Simulation summary

Task: estimate the binary-encounter-Bethe (BEB) theory on Hartree-Fock orbitals with an ωB97M-V threshold result for gaseous BMe(NEt2) (name: (diethylamido)(methyl)boron) (remark: not checked against measurements).
Answer: total ionization cross section at an incident electron energy of 8 eV 0.261 Å², total ionization cross section at an incident electron energy of 10 eV 0.636 Å², total ionization cross section at an incident electron energy of 12 eV 1.13 Å², total ionization cross section at an incident electron energy of 15 eV 2.31 Å², total ionization cross section at an incident electron energy of 20 eV 6.06 Å² and total ionization cross section at an incident electron energy of 30 eV 11.8 Å²

Q: What does HSE06 hybrid DFT give for the Vac_{Si}–Li_{i} center in Si (charge +1, spin 1, about Cs symmetry, nucleus: Si with 3 Si at 2.35 to 2.36 Å, 3.97 Å from the atom with the most spin) (remark: rough, as it's sensitive to the k-mesh; the isotropic part lacks core polarization)?
A: The ²⁹Si isotropic hf coupling (A_xx + A_yy + A_zz)/3 is 18.6 MHz and the anisotropic ²⁹Si hyperfine constant b (A∥ = a + 2b) is 10.2 MHz.